- ordered PdSe0.5S1.5 (P21), (100) face, 17.3 Å thin film: GGA-PBEsol surface energy 0.59 J/m2
- Cu3SbSe4 (Pmn21), Te substituting for Se (site 1 of 3), 1 in 16: r²SCAN density of states within about 0.4 eV of the Fermi level 0.352 states/eV per atom
- Ru2CoNi2Al5 (P4/mmm): HSE spin polarisation near the Fermi level 3.27 %, largest spin moment on one atom 1.085 μB
- NiFeSr2O6 (Fm-3m), neutral O vacancy (VO), 40-atom supercell: HSEsol (remark: doubtful) net spin moment of the cell 16 μB
- ordered Cd0.5Hg0.5Se0.75Te0.25 (P3m1), Sb substituting for Se (SbSe) (next to 1 Cd and 3 Hg), 1/12 substitution: r²SCAN substitution energy 1.52 eV
- ScTa2Ru (Immm): r²SCAN energy of formation -0.28 eV/atom
- Cu2O (Cmcm), (110) face, 13.1 Å thin film: LDA calculated band gap 0.53 eV; vs experiment: bulk Cu2O (phase not stated): band gap = 2.17 eV (single crystal, 4 to 77 K, series limit from empirical fit to n = 2 to 7 lines, at a temperature between 4 and 77 K, exciton absorption series limit)
- ordered Cd0.25Zn0.75S0.25Te0.75 (Pmm2), Se substituting for Te (SeTe) (next to 2 Cd and 2 Zn), 1/12 substitution: LC-ωPBE calculated widest gap near the Fermi level 6.095 eV, calculated gap between filled and empty levels 6.095 eV